According to AM05, ZnCd2Te3 [P3m1, No. 156] ((0001)-plane biaxial strain: +0.5%) has a volume of 33 Å3/atom.

According to TM, Zn4ScCa [Pmmm, No. 47] ((001)-plane biaxial strain: +2%) has a mean density of states in a window of roughly ±0.2 eV centred on E_F of 0.575 states/eV per atom, a strain energy per atom of 5.693 meV/atom and a mean biaxial stress (tension positive) of 2.858 GPa.

According to r²SCAN+rVV10, CoSbS4 [C2/m] has a volume of 20 Å3/atom.

According to r²SCAN+D3(BJ), Br3F [Cmc21, No. 36] has a hole conductivity effective mass (directional harmonic mean) of 2.365 m_0.

According to HSE06, LuSeO3F [P21/m, No. 11] has a calculated band-gap energy of 5.5 eV.

At the PBEsol+U level, Zn4BeSe2Te3 [Cm, No. 8] shows a volume of 24 Å3/atom.

According to PBEsol, In2Pd3 [P-3m1, No. 164] has a volume of 18 Å3/atom.

At the PBEsol level, ordered ZnAl0.5Ga1.5O4 [R-3m, No. 166] shows a bulk elastic modulus of 190 GPa.

According to PBEsol, SnPd5 [C2/m, No. 12] ((010)-plane biaxial strain: +3%) has a volume of 15 Å3/atom.

According to PET-MAD-S 1.6 (machine-learned potential), Ru2HfP2 [I4/mmm, No. 139] has a lowest optical-branch frequency at the BZ center (negative for an imaginary mode) of 80.08 1/cm.

At the MS2 level, Y2C electride [R-3m] (remark: doubtful: it includes the strain energy of another functional's geometry) shows a formation energy per atom of -0.4 eV atom⁻¹.

According to r²SCAN+D3(BJ)-ATM, Al3PBi2 [P3m1, No. 156] has a volume of 28 Å3/atom.

According to HSE06, SnCuF6 [P-1, No. 2] (under uniaxial strain of -3% in the [010] direction) has an a-axis length of 5.200 Å, a lattice parameter b of 5.210 Å, a cell length c of 5.441 Å, a D_calc of 4.386 g/cm3, a mean NN distance of 1.934 Å and a distance from copper to the closest atom in its first coordination shell of 1.932 Å.

At the rev-vdW-DF2 level, Al4Ta2Hf [I4/mmm, No. 139] (remark: doubtful: the average over energy may be far from the value at the Fermi level itself, and can even change the other way) shows a mean density of states in a window of roughly ±0.2 eV centred on E_F of 0.334 states/eV per atom.

At the HSE06 level, Li2RaGeSe4 [I-42m] shows a lowest optical-branch frequency at the BZ center (negative for an imaginary mode) of 55.65 1/cm.

At the PBEsol level, ordered Hf0.5Ti0.5SnC2 [P3m1, No. 156] ((11-20)-plane biaxial strain: -2%) (remark: doubtful) shows a mean clamped-ion dielectric constant of 12.24 and a directionally averaged long-wavelength refractive index of 3.499.

At the LAK level, PtK2Se2 [Immm, No. 71] shows a volume of 28 Å3/atom.

According to PET-MAD-S 1.6 (machine-learned potential), AlLa3O [Pm-3m, No. 221] (remark: without LO-TO splitting) has an ω_max(Γ) of 322 1/cm.

According to r²SCAN+SOC, Mo3Ru [Immm] has a mean density of states in a window of roughly ±0.2 eV centred on E_F of 0.884 states/eV per atom and a mean magnitude of the group velocity on the Fermi surface of 4.353 10⁵ m/s.

At the HSE06 level, B4P2BiSb [P-4m2, No. 115] shows an elastic constant C13 of 65.72 GPa, an elastic constant C33 of 262.1 GPa, an elastic constant C44 of 126.4 GPa, an isotropic Poisson ratio (VRH) of 0.161, an aggregate compressional wave velocity V_P of 6.803 km s⁻¹ and a S-wave velocity of the polycrystalline material of 4.323 km s⁻¹.

At the PBEsol level, Be2Cd2MgTe5 [I-4m2, No. 119] (+2.25% [001]/[110] shear strain) shows a lowest optical-branch frequency at the BZ center (negative for an imaginary mode) of 29.36 1/cm, a mean clamped-ion dielectric constant of 7.660 and a directionally averaged long-wavelength refractive index of 2.768.

According to PET-OMat-S (machine-learned potential), SiGe4C [P3m1, No. 156] (at 1.5 GPa) has a lowest optical-branch frequency at the BZ center (negative for an imaginary mode) of 61.42 1/cm.

At the r2SCAN level, ordered Mg0.25Cd0.25Zn0.5Se0.5S0.5 [C2, No. 5] shows a calculated E_g (direct) of 2.231 eV.

At the PBEsol level, V5Ta [Cmmm, No. 65] (remark: doubtful) shows a total EPC strength λ of 1.398 and an electron mean free path at room temperature of 1.418 nm.